Simulation summary

With B2GP-PLYP-D3(BJ)//ωB97X-D3(BJ), we obtain for the gas-phase dissociative electron attachment e⁻ + In(vinyl)3 → In(vinyl)2 + C2H3⁻ (remark: not checked against measurements) a thermochemical onset at 0 K of 2.49 eV.

With r2SCAN-D4//ωB97X-D3(BJ), we obtain for the gas-phase dissociative electron attachment e⁻ + Y(tBu)Cl2 → YCl2 + tBu⁻ (remark: not checked against measurements) a thermochemical onset at 0 K of 2.55 eV.

Calculations on the gas-phase dissociative ionization e⁻ + MoMeF4 → MoF4 + CH3⁺ + 2 e⁻ with B2GP-PLYP-D3(BJ)//ωB97X-D3(BJ) (remark: not checked against measurements) yield a thermochemical onset at 0 K of 11.62 eV.

With PBE0-D3(BJ)//ωB97X-D3(BJ), we obtain for the gas-phase dissociative ionization e⁻ + AlH2(NCO) → AlH2⁺ + NCO + 2 e⁻ (remark: not checked against measurements) a thermochemical onset at 0 K of 12.41 eV.

With r2SCAN-D4//ωB97X-D3(BJ), we obtain for electron-attachment-induced dissociation of gaseous CrO into O⁻ and a neutral chromium atom (remark: not checked against measurements) a thermochemical onset at 0 K of 3.18 eV.

With ωB97M-V//ωB97X-D3(BJ), we obtain for the gas-phase dissociative electron attachment e⁻ + CuH(dmap) → CuH⁻ + dmap (dmap: 1-dimethylamino-2-propoxo) (remark: not checked against measurements) a thermochemical onset at 0 K of 2.34 eV.

Calculations on e + IrClBr₂ → Cl + IrBr₂+ + 2e (dissociative ionization, gas phase) with CCSD(T)//ωB97X-D3(BJ) (remark: not checked against measurements; a ground state's spin is unsure) yield a thermochemical onset at 0 K of 12.15 eV.

Calculations on the gas-phase dissociative electron attachment e⁻ + Ta(tBu)Cl4 → TaCl4⁻ + tBu with r2SCAN-D4//ωB97X-D3(BJ) (remark: not checked against measurements; a ground state's spin is unsure) yield a thermochemical onset at 0 K of 0.03 eV.

Calculations on gas-phase CF₂CFO⁺ production via e⁻ + C₂F₅COF → CF₂CFO⁺ + CF₃ + 2e⁻ (parent molecule: pentafluoropropionyl fluoride) with ωB97M-V//ωB97X-D3(BJ) yield a thermochemical onset at 0 K of 13.13 eV.

With PBE0-D3(BJ)//ωB97X-D3(BJ), we obtain for the gas-phase dissociative ionization e⁻ + Co(MeCp) → Co + MeCp⁺ + 2 e⁻ (remark: not checked against measurements; a ground state's spin is unsure) a thermochemical onset at 0 K of 10.57 eV.

Calculations on the gas-phase dissociative ionization e⁻ + In(tBu)3 → In(tBu)2⁺ + tBu + 2 e⁻ with r2SCAN-D4//ωB97X-D3(BJ) (remark: not checked against measurements) yield a thermochemical onset at 0 K of 7.22 eV.

Calculations on the gas-phase dissociative ionization e⁻ + GeCp2 → GeCp⁺ + Cp + 2 e⁻ with r2SCAN-D4//ωB97X-D3(BJ) (remark: not checked against measurements) yield a thermochemical onset at 0 K of 7.77 eV.

Calculations on the formation of the SbCl₂⁺/Br⁻ ion pair in electron collisions with free SbCl₂Br molecules with CCSD(T)//ωB97X-D3(BJ) (remark: not checked against measurements) yield a thermochemical onset at 0 K of 7.79 eV.

Calculations on the gas-phase dissociative ionization e⁻ + HfMeF3 → HfMeF2 + F⁺ + 2 e⁻ with B2GP-PLYP-D3(BJ)//ωB97X-D3(BJ) (remark: not checked against measurements) yield a thermochemical onset at 0 K of 24.49 eV.

With B2GP-PLYP-D3(BJ)//ωB97X-D3(BJ), we obtain for the electron-attachment-induced fragmentation of vapor-phase NbCl₂ into NbCl⁻ and neutral Cl (remark: not checked against measurements; a ground state's spin is unsure) a thermochemical onset at 0 K of 4.15 eV.

Calculations on the gas-phase dissociative electron attachment e⁻ + n-C6H14 → CH3CH2CHCH2CH2CH3 + H⁻ (parent molecule: hexane) with PBE0-D3(BJ)//ωB97X-D3(BJ) (remark: not checked against measurements) yield a thermochemical onset at 0 K of 3.42 eV.

Calculations on the gas-phase DEA channel ZrO(OH)₂ + e⁻ → ZrO(OH) + OH⁻ with PBE0-D3(BJ)//ωB97X-D3(BJ) (remark: not checked against measurements) yield a thermochemical onset at 0 K of 3.50 eV.

Calculations on the gas-phase dissociative ionization e⁻ + AsH2(iPr) → AsH2⁺ + iPr + 2 e⁻ with ωB97M-V//ωB97X-D3(BJ) (remark: not checked against measurements) yield a thermochemical onset at 0 K of 11.73 eV.

With ωB97M-V//ωB97X-D3(BJ), we obtain for the gas-phase dissociative electron attachment e⁻ + CuF(dmap) → Cu(dmap)⁻ + F (dmap: 1-dimethylamino-2-propoxo) (remark: not checked against measurements) a thermochemical onset at 0 K of 4.11 eV.

With r2SCAN-D4//ωB97X-D3(BJ), we obtain for the gas-phase dissociative electron attachment e⁻ + Ru(O2CH) → Ru⁻ + O2CH (remark: not checked against measurements; an atom's spin-orbit lowering may be too small) a thermochemical onset at 0 K of 2.65 eV.

With PBE0-D3(BJ)//ωB97X-D3(BJ), we obtain for the gas-phase dissociative electron attachment e⁻ + BiMe → Bi + CH3⁻ (remark: not checked against measurements) a thermochemical onset at 0 K of 1.88 eV.

With r2SCAN-D4//ωB97X-D3(BJ), we obtain for the gas-phase dissociative ionization e⁻ + BMeI → BI⁺ + CH3 + 2 e⁻ (remark: not checked against measurements) a thermochemical onset at 0 K of 12.08 eV.

Calculations on the gas-phase dissociative electron attachment e⁻ + C7F8 → C6F5 + CF3⁻ (parent molecule: octafluorotoluene) with r2SCAN-D4//ωB97X-D3(BJ) (remark: not checked against measurements) yield a thermochemical onset at 0 K of 2.78 eV.

Calculations on the formation of the SeOCl⁺/O⁻ ion pair in electron collisions with free SeO₂Cl molecules with B2GP-PLYP-D3(BJ)//ωB97X-D3(BJ) (remark: not checked against measurements) yield a thermochemical onset at 0 K of 10.41 eV.

Calculations on the gas-phase reaction e + Mn(OH) → Mn⁺ + OH + 2e with CCSD(T)//ωB97X-D3(BJ) (remark: not checked against measurements) yield a thermochemical onset at 0 K of 10.75 eV.

With ωB97M-V//ωB97X-D3(BJ), we obtain for the gas-phase ion-pair formation e⁻ + Si(CH2SiMe3)F3 → SiF3⁻ + CH2SiMe3⁺ (rearranged) + e⁻ (remark: not checked against measurements) a thermochemical onset at 0 K of 8.30 eV.

With PBE0-D3(BJ)//ωB97X-D3(BJ), we obtain for the gas-phase dissociative ionization e⁻ + nOctSH → CH3CH2CH2CH2CH2CH2CH2CH2S⁺ (rearranged) + H + 2 e⁻ (parent molecule: 1-octanethiol) (remark: not checked against measurements) a thermochemical onset at 0 K of 10.09 eV.

With B2GP-PLYP-D3(BJ)//ωB97X-D3(BJ), we obtain for the electron-attachment-induced fragmentation of vapor-phase CFClI₂ into CFI₂⁻ and neutral Cl (remark: not checked against measurements) a thermochemical onset at 0 K of 0.64 eV.

Calculations on the gas-phase dissociative ionization e⁻ + GeHMeCl2 → GeHMeCl + Cl⁺ + 2 e⁻ with CCSD(T)//ωB97X-D3(BJ) (remark: not checked against measurements) yield a thermochemical onset at 0 K of 17.11 eV.

Calculations on the gas-phase dissociative ionization e⁻ + Ta(NtBu)(OH)3 → Ta(OH)3⁺ + NtBu + 2 e⁻ with r2SCAN-D4//ωB97X-D3(BJ) (remark: not checked against measurements) yield a thermochemical onset at 0 K of 12.03 eV.

With B2GP-PLYP-D3(BJ)//ωB97X-D3(BJ), we obtain for O⁻ formation from gaseous RuO₂H₂ by electron-induced ion-pair dissociation, leaving a rearranged Ru(O)H₂⁺ fragment (remark: not checked against measurements) a thermochemical onset at 0 K of 12.74 eV.

Calculations on dissociative ionization of gaseous SiBrI into SiI + Br⁺ + 2 e⁻ by electron impact with B2GP-PLYP-D3(BJ)//ωB97X-D3(BJ) (remark: not checked against measurements) yield a thermochemical onset at 0 K of 15.24 eV.